Ta4Mo3Ir [Pmmm] / r2SCAN+SOC (remark: doubtful: the average over energy may be far from the value at the Fermi level itself, and can even change the other way) / average DOS within approximately ±0.4 eV of the Fermi level: 0.513 states/eV per atom
Ni₃CoHf₂Si₄ [P-4m2], neutral V_Hf, 40-atom simulation cell / PBEsol / average DOS within approximately ±0.4 eV of the Fermi level: 0.628 states/eV per atom / net μ_spin per cell: 0.001 μB / maximum site-projected spin moment: 0.000 μB
Pt₄V [C2/m], Hf_V, 1/6 substitution / PBEsol / average DOS within approximately ±0.4 eV of the Fermi level: 1.125 states/eV per atom
FeB-type ZrGe, Ga_Ge, 1/16 substitution / r2SCAN / average DOS within approximately ±0.4 eV of the Fermi level: 0.321 states/eV per atom
Sc₈As₃Te₃Se [R-3m], neutral Hᵢ, 30-atom simulation cell / r2SCAN+D3(BJ)+SOC / average DOS within approximately ±0.4 eV of the Fermi level: 0.536 states/eV per atom
Cu₄Y₃Si₂ [C2/m] / r2SCAN+D3(BJ)-ATM+SOC / average DOS within approximately ±0.4 eV of the Fermi level: 0.431 states/eV per atom
Y₃Si₄ [Cmcm] / MS1 / average DOS within approximately ±0.4 eV of the Fermi level: 0.338 states/eV per atom
Ta₂PtS₆ [C2/m] / SOGGA / average DOS within approximately ±0.4 eV of the Fermi level: 0.138 states/eV per atom
V3Cr4 [R3m], Ti substituting for V (site 1 of 3), 1 in 12 / HSE06 / average DOS within approximately ±0.4 eV of the Fermi level: 0.595 states/eV per atom
Al₅Co₂Rh₂Ru [Cm], Cd_Al (next to 6 Al, 3 Co, 4 Rh and 1 Ru), 1/15 substitution / r2SCAN / average DOS within approximately ±0.4 eV of the Fermi level: 0.243 states/eV per atom
Hf5AgSn3 [P63/mcm], neutral Hf-on-Ag antisite, 36-atom cell / PBEsol / average DOS within approximately ±0.4 eV of the Fermi level: 0.714 states/eV per atom
AuPtMg₂Ba [Fmm2] / rev-vdW-DF2 / average DOS within approximately ±0.4 eV of the Fermi level: 0.409 states/eV per atom
Bi₃Sr₅ [P6₃/mcm], La_Sr (14-fold site), 1/20 substitution / HSE06 (remark: doubtful: a missing or small moment may come from starting with too little spin, or none) / average DOS within approximately ±0.4 eV of the Fermi level: 0.253 states/eV per atom
Mo₂WZrS₈ [P-6m2] / vdW-DF-cx / average DOS within approximately ±0.4 eV of the Fermi level: 0.150 states/eV per atom
Heusler FeCo₂Si, Ga_Fe, 1/8 substitution / PBEsol / average DOS within approximately ±0.4 eV of the Fermi level: 1.035 states/eV per atom / spin polarization near the Fermi level: -64.46 % / net μ_spin per cell: 38.75 μB / maximum site-projected spin moment: 2.757 μB
Pd5AuAs [P4/mmm], Pt substituting for Pd (11-fold site), 1 in 20 / PBEsol / average DOS within approximately ±0.4 eV of the Fermi level: 0.553 states/eV per atom
Ga₃Nb₄Ta [I4/mcm] / PBEsol / average DOS within approximately ±0.4 eV of the Fermi level: 0.678 states/eV per atom
CuAu₃ [Pm-3m], Cr_Au, x_Cr = 4.17% / PBEsol / average DOS within approximately ±0.4 eV of the Fermi level: 0.317 states/eV per atom / spin polarization near the Fermi level: 0.24 % / net μ_spin per cell: 3.908 μB / maximum site-projected spin moment: 3.493 μB
Pd₂YSb [P6₃/mmc] / r2SCAN+SOC / average DOS within approximately ±0.4 eV of the Fermi level: 0.535 states/eV per atom
Nb₅Te₄ [I4/m] / optB88-vdW / average DOS within approximately ±0.4 eV of the Fermi level: 0.624 states/eV per atom
Nb₂FeS₆, P_S (site 1 of 3) in a sheet, 1/18 substitution / r2SCAN+rVV10 (remark: doubtful: the cell's symmetry or starting geometry may have kept it from a lower structure) / average DOS within approximately ±0.4 eV of the Fermi level: 0.242 states/eV per atom / spin polarization near the Fermi level: -32.86 % / net μ_spin per cell: 6.927 μB / maximum site-projected spin moment: 2.640 μB
Ru₃Nb₂Ca [P4/mmm], Au_Ru (14-fold site), 1/12 substitution / r2SCAN / average DOS within approximately ±0.4 eV of the Fermi level: 0.602 states/eV per atom
In₄N₂AsSb [Pmm2], S_As, 1/4 substitution / r2SCAN / average DOS within approximately ±0.4 eV of the Fermi level: 0.219 states/eV per atom
Zr₆CdMg [Cmmm] / HSE06 / average DOS within approximately ±0.4 eV of the Fermi level: 0.735 states/eV per atom
TaSn2 [P3212], Ge substituting for Sn, 1 in 18 / HSE06 / average DOS within approximately ±0.4 eV of the Fermi level: 0.337 states/eV per atom
Nb3S4 [P-3m1], Zr substituting for Nb (site 1 of 2), 1 in 12 / BEEF-vdW / average DOS within approximately ±0.4 eV of the Fermi level: 0.303 states/eV per atom
CuCo₃TaTi [R3m] / r2SCAN / average DOS within approximately ±0.4 eV of the Fermi level: 1.237 states/eV per atom
AlCr₅V₆ [C2/m], Mn_V (next to 1 Al, 7 Cr and 6 V), 1/12 substitution / LDA / average DOS within approximately ±0.4 eV of the Fermi level: 0.863 states/eV per atom
Pt₇Ta [C2/m] / r2SCAN / average DOS within approximately ±0.4 eV of the Fermi level: 0.732 states/eV per atom
Nb2MoRu [P4/mmm], neutral Nb vacancy, 32-atom cell / PBEsol / average DOS within approximately ±0.4 eV of the Fermi level: 0.616 states/eV per atom
Ag₂MgAsS₄ [I-4], Cd_Ag (site 2 of 2), 1/8 substitution / WC / average DOS within approximately ±0.4 eV of the Fermi level: 0.227 states/eV per atom
W₆V₂CN₇ [P3m1] / r2SCAN / average DOS within approximately ±0.4 eV of the Fermi level: 0.435 states/eV per atom